Sc3Ni2Zn3 in P-62m | r2SCAN | net magnetic moment 0.00 μB per atom
lithium tin trichloride (LiSnCl₃) in No. 161 | r2SCAN+rVV10 | net magnetic moment 0.00 μB per atom